Computed values

RbCl2 (I4/mmm), -1.5% biaxial strain in the (110) plane by r2SCAN → reciprocal of the direction-averaged inverse hole effective mass 1.167 mₑ, strain energy per atom 1.325 meV atom⁻¹, average in-plane normal stress (+ tensile, − compressive) -0.421 GPa
ScBiS3 (P-1), P-1 order with 58% unlike pairs by WC (remark: doubtful: it includes the strain energy of another functional's geometry) → E_f -1.2 eV per atom
In6NSb2PAs2 (Cm), +1.2% biaxial strain in the (001) plane by r2SCAN → mean density of states in a window of roughly ±0.4 eV centred on EF 0.114 states/eV per atom, strain energy per atom 2.109 meV atom⁻¹, average in-plane normal stress (+ tensile, − compressive) 1.021 GPa
Mn3Co2PtNi2 (Fmm2) by HSE06 → calculated energy gap 0.0 eV
Sn2P3O10 (Cm) by vdW-DF-C09 (remark: doubtful: it includes the strain energy of another functional's geometry) → E_f -1.9 eV per atom
V2Ni12Si7 (P-3) by MACE-MPA-0 (machine-learned potential) → C44 113.8 GPa, νH 0.375, vL (polycrystal) 5.673 km/s, transverse sound velocity vt of the polycrystalline aggregate 2.540 km/s, θD^el 375.0 K
ordered In0.8Al0.2P0.8Sb0.2 (R3m), +0.5% uniaxial strain along [0001] by r2SCAN → calculated energy gap 0.0 eV
orthorhombic tin selenide (Pnma) by HSE06+BSE → median energy of optical transitions 2.873 eV